Simulation summary

Compound, Case, Method, Wiberg bond order from Ga to the ligand's phenolic O, Wiberg bond order from Ga to the ligand's ring N, Lowest Wiberg bond order from Ga to water, Highest Wiberg bond order from Ga to water
aqueous species Ga(C₉H₆NO)(H₂O)₄²⁺, "octahedral, singlet, ligand bound by 1 phenolic O and 1 ring N; ligand, in any protonation state: 8-hydroxyquinolinate", ωB97M-V/SMD//B3LYP-D4 with no outer waters, 0.52, 0.45, 0.36, 0.39